Fe4IrCuGe2 (P-4m2) | MACE-MPA-0 (machine-learned potential) (remark: without LO-TO splitting) | highest-frequency Γ mode without LO–TO splitting: 224 cm-1
Lu2CCl2 (R-3m), at 1 GPa | HSE06+D3 | dilatation ΔV/V: -3.015 %
Hf3Ti3CN2 (P31m) | PET-OMat-S (machine-learned potential) | enthalpy of formation: -1.07 eV atom⁻¹
intermetallic La$_3$Pt$_2$CuIn$_3$ (P$\bar{6}$2m) | SevenNet-l3i5 (machine-learned potential) | mean atomic volume: 24.2 Å3/atom
CdInSbTe (R3m) | LDA | bulk modulus K: 49 GPa
ZnGaAlSe$_4$ (zinc gallium aluminum selenide) (I$\bar{4}$) | MACE-MPA-0 (machine-learned potential) | enthalpy of formation: -0.75 eV atom⁻¹
CAuClSe (Cmcm), -1% biaxial strain in the (010) plane | HSE06+D3 | lattice parameter a: 4.110 Å | unit-cell edge length b: 17.22 Å | unit-cell edge length c: 6.565 Å | ρ$_{calc}$: 4.623 g/cm^3 | average distance from each atom to its closest neighbor: 1.856 Å | d$_{min}$(Au–first shell): 1.883 Å
intermetallic Sc$_4$CoAg$_3$ (P4/mmm), +3.6% uniaxial strain along [001] | r²SCAN | density of states N(E) averaged over approximately E$_F$ ± 0.2 eV: 0.694 states/eV per atom | near-E$_F$ spin polarization: 5.56 % | maximum site-projected spin moment: 1.388 μ_B
Sr$_2$NiO$_3$F (P4/nmm) | PBEsol | lowest zone-center optical phonon frequency (negative if imaginary): 55.89 cm-1
ordered Si$_{0.5}$Sn$_{0.5}$ (P$\bar{3}$m1), +2% uniaxial strain along [11-20] | CHGNet 0.3.0 (machine-learned potential) | strain-induced change in total energy: 0.802 meV/atom | σ$_{uniaxial}$ (tensile > 0): 0.453 GPa
Co8Ge (I4/mmm) | OFR2 | magnetic moment: 1.39 μB/atom
TiGe$_3$ (titanium germanide) (Cmcm) | rVV10 | mean atomic volume: 17.7 Å3/atom